{"compound": "cubic diamond (C)", "system": "La substitutional (La_C), each chemical potential set to the energy per atom of the pure element", "method": "r2SCAN with HSE06 band edges", "remark": "not converged with the cell's size; not checked against measurements", "formation energy for EF in the middle of the band gap [eV]": 20.70, "equilibrium charge state for a mid-gap Fermi level [e]": 0.00}
{"compound": "hexagonal BN", "system": "As atom occupying a N lattice site (As_N), each chemical potential set to the energy per atom of the pure element", "method": "rev-vdW-DF2 with HSE06 band edges", "remark": "not converged with the cell's size; not checked against measurements", "formation energy for EF in the middle of the band gap [eV]": 6.67, "equilibrium charge state for a mid-gap Fermi level [e]": 0.00}
{"compound": "α-quartz SiO₂", "system": "vanadium atom occupying a Si lattice site, each chemical potential set to the energy per atom of the pure element", "method": "DFT-HSE06", "remark": "a hybrid suits this metal reservoir poorly; not checked against measurements", "formation energy for EF in the middle of the band gap [eV]": 1.69, "equilibrium charge state for a mid-gap Fermi level [e]": 0.00, "defect formation energy of the +1 charge state for EF at the valence band edge [eV]": -1.18, "defect formation energy of the 0 charge state for EF at the valence band edge [eV]": 1.69, "defect formation energy of the -1 charge state for EF at the valence band edge [eV]": 6.56}
{"compound": "2H-WSe₂", "system": "Na interstitial (Naᵢ), each chemical potential set to the energy per atom of the pure element", "method": "DFT-HSE06", "remark": "a lower state may be missing; not checked against measurements", "formation energy for EF in the middle of the band gap [eV]": 0.24, "equilibrium charge state for a mid-gap Fermi level [e]": 1, "defect formation energy of the +1 charge state for EF at the valence band edge [eV]": -0.52}
{"compound": "α-stannous oxide", "space_group": "P4/nmm", "system": "rhenium-on-tin substitution, atoms exchanged with reservoirs of the pure elements", "method": "rev-vdW-DF2 with HSE06 band edges", "remark": "an unsure finite-size correction; not checked against measurements", "formation energy for EF in the middle of the band gap [eV]": 3.97, "equilibrium charge state for a mid-gap Fermi level [e]": 1}
{"compound": "macedonite (PbTiO₃)", "system": "Cu interstitial (Cuᵢ), each chemical potential set to the energy per atom of the pure element", "method": "r2SCAN with HSE06 band edges", "remark": "a lower state may be missing; not checked against measurements", "formation energy for EF in the middle of the band gap [eV]": 1.85, "equilibrium charge state for a mid-gap Fermi level [e]": 2}
{"compound": "monoclinic HfO2", "space_group": "P21/c", "system": "interstitial Na, with the pure elements as reservoirs", "method": "DFT-HSE06", "remark": "a lower state may be missing; not checked against measurements", "formation energy for EF in the middle of the band gap [eV]": 1.34, "equilibrium charge state for a mid-gap Fermi level [e]": 1, "defect formation energy of the +1 charge state for EF at the valence band edge [eV]": -1.50, "defect formation energy of the 0 charge state for EF at the valence band edge [eV]": 3.92}
{"compound": "A-type La₂O₃", "system": "C atom occupying an O lattice site (C_O), Wyckoff site 1a, neighbours La: 6, O: 6, mean distance 2.94 Å, each chemical potential equal to the energy per atom of the pure element", "method": "r2SCAN with HSE06 band edges", "remark": "not checked against measurements", "formation energy for EF in the middle of the band gap [eV]": 7.94, "equilibrium charge state for a mid-gap Fermi level [e]": 2}
{"compound": "β-Si3N4", "space_group": "P63/m", "system": "vanadium (V, which isn't a vacancy) on Si's site, with the pure elements as reservoirs", "method": "r2SCAN with HSE06 band edges", "remark": "not checked against measurements", "formation energy for EF in the middle of the band gap [eV]": 1.63, "equilibrium charge state for a mid-gap Fermi level [e]": 0.00}
{"compound": "zinc-blende GeSi", "space_group": "F-43m", "system": "Au on Ge's site, with the pure elements as reservoirs", "method": "r2SCAN with HSE06 band edges", "remark": "not checked against measurements", "formation energy for EF in the middle of the band gap [eV]": 1.45, "equilibrium charge state for a mid-gap Fermi level [e]": 0.00}
{"compound": "monoclinic ZrO2", "space_group": "P21/c", "system": "S on O's site, on the 4e site with 3 Zr + 1 O neighbours at a mean 2.21 Å, with the pure elements as reservoirs", "method": "r2SCAN with HSE06 band edges", "remark": "not checked against measurements", "formation energy for EF in the middle of the band gap [eV]": 4.92, "equilibrium charge state for a mid-gap Fermi level [e]": 0.00}
{"compound": "zinc-blende GaP", "system": "As atom occupying a Ga lattice site (As_Ga), each chemical potential set to the energy per atom of the pure element", "method": "rev-vdW-DF2 with HSE06 band edges", "remark": "not checked against measurements", "formation energy for EF in the middle of the band gap [eV]": 2.45, "equilibrium charge state for a mid-gap Fermi level [e]": 0.00}
{"compound": "rutile GeO2", "space_group": "P42/mnm", "system": "Pb on Ge's site, with the pure elements as reservoirs", "method": "r2SCAN with HSE06 band edges", "remark": "not checked against measurements", "formation energy for EF in the middle of the band gap [eV]": 4.07, "equilibrium charge state for a mid-gap Fermi level [e]": 0.00}
{"compound": "sapphire (Al₂O₃)", "system": "Hf atom occupying an Al lattice site (Hf_Al), each chemical potential set to the energy per atom of the pure element", "method": "r2SCAN with HSE06 band edges", "remark": "not checked against measurements", "formation energy for EF in the middle of the band gap [eV]": 0.71, "equilibrium charge state for a mid-gap Fermi level [e]": 1}
{"compound": "cassiterite (SnO₂)", "system": "Ti atom occupying a Sn lattice site (Ti_Sn), each chemical potential set to the energy per atom of the pure element", "method": "rev-vdW-DF2 with HSE06 band edges", "remark": "not checked against measurements", "formation energy for EF in the middle of the band gap [eV]": -4.07, "equilibrium charge state for a mid-gap Fermi level [e]": 0.00}
{"compound": "Zn2SnO4", "space_group": "P4122", "system": "Sr on Sn's site, with the pure elements as reservoirs", "method": "r2SCAN with HSE06 band edges", "remark": "not checked against measurements", "formation energy for EF in the middle of the band gap [eV]": 2.44, "equilibrium charge state for a mid-gap Fermi level [e]": -2}